Simulation summary

According to r2SCAN+rVV10, O adsorbed on clean InP(110), coverage 16.3 nm⁻² (1.47 nm² surface cell) (remark: a rebuilt layer, which a real surface needn't reach) has a mean Bader charge before the modification (surface In bonded to 1 O of the added atoms) of 0.93 e, a mean Bader charge after the modification (surface In bonded to 1 O of the added atoms) of 1.15 e, a mean length of the intact back bonds to P before the modification (surface In bonded to 1 O of the added atoms) of 2.563 Å and a mean length of the intact back bonds to P after the modification (surface In bonded to 1 O of the added atoms) of 2.540 Å.

At the r2SCAN molecular dynamics level, one impact of a neutral 50 eV Ar atom on bare Mo(110) surface (55° off normal, 0 K slab, initial line of flight 1.28 and 1.59 Å from two Mo atoms of the top layer, depth z positive into the slab from the outermost host atom) (remark: one trajectory, not a mean) shows a distance from the projectile to its nearest atom (at 0.8 fs) of 4.24 Å, a distance from the projectile to its nearest atom (at 5 fs) of 3.81 Å, a distance from the projectile to its nearest atom (at 9.2 fs) of 3.45 Å, a distance from the projectile to its nearest atom (at 13.4 fs) of 3.18 Å, a distance from the projectile to its nearest atom (at 17.6 fs) of 3.02 Å and a distance from the projectile to its nearest atom (at 21.8 fs) of 2.65 Å.

According to HSE06 ΔSCF on r2SCAN geometries, a Ga atom (with a share of the trapped electrons; neighbours O at 1.93, 1.96 and 2.01 Å; nearest metal Zn at 2.57 Å; 1.7 Å from the defect) at an O vacancy holding one H (charge -1; as H on metal; the missing O was bonded to 1 Ga and 3 Zn; nearest metals Zn at 1.3 Å, Ga at 1.7 Å, Zn at 2.0 Å, Zn at 2.1 Å and Zn at 3.2 Å) in gallium zinc oxide (amorphous, 1 Ga per 2 Zn) (remark: not checked against measurements; a learned potential made the glass; it may ionize in a larger cell; metals trap two of the electrons, and in HSE06 such forms are almost never as stable as charge +1; without the cell's charged background, about 0.2 eV higher per unit of positive charge) has a core-level Ga 2p binding-energy shift (relative to its element's mean in the defect-free film) of -0.72 eV.

At the LAK on r2SCAN geometries level, an O atom (bonded to 3 In at 2.05 to 2.13 Å) in amorphous In-Ga oxide (In:Ga = 3:1) (defect-free, quenched sample 6) (remark: such values missed their lab check; a learned potential made the glass) shows a quadrupole coupling C_Q of ¹⁷O of 4.44 MHz.